DFT results

B5AlN5P (P3m1, No. 156)
functional: PBEsol
average DOS within approximately ±0.4 eV of the Fermi level: 0.039 states/eV per atom

PtCu3Al8 (C222, No. 21), (001) in-plane biaxial strain of +1.5%
functional: PBEsol
average DOS within approximately ±0.4 eV of the Fermi level: 0.392 states/eV per atom
ΔE vs. the undeformed cell: 3.511 meV/atom
average in-plane stress (σ_xx + σ_yy)/2 (tensile > 0): 2.382 GPa

MnFePtNi (P4mm)
functional: LDA
average DOS within approximately ±0.4 eV of the Fermi level: 1.012 states/eV per atom
maximum site-projected spin moment: 2.825 μB

Ti2C (Fd-3m)
functional: LDA
average DOS within approximately ±0.4 eV of the Fermi level: 0.536 states/eV per atom